We ran r2SCAN meta-GGA on monoclinic HfO2 (P21/c) (at 600 K) and found that its median free path (heat carriers) is 15 nm, its median speed (heat carriers) is 2.9 km/s and its median lifetime (heat carriers) is 5.1 ps.
We ran r2SCAN+U on monoclinic BiFeO₃ (C2/c) (temperature: 300 K) and found that its median free path (heat carriers) is 6.7 nm, its median speed (heat carriers) is 2.0 km/s and its median lifetime (heat carriers) is 4.4 ps.
We ran r2SCAN meta-GGA on high-pressure cubic PdF₂ (temperature: 300 K) and found that its median free path (heat carriers) is 29 nm, its median speed (heat carriers) is 2.2 km/s and its median lifetime (heat carriers) is 12 ps.
We ran r2SCAN+rVV10 on trigonal PtP₂O₆F₂ (P3̄) (temperature: 600 K) and found that its median free path (heat carriers) is 22 nm, its median speed (heat carriers) is 3.1 km/s and its median lifetime (heat carriers) is 7.3 ps.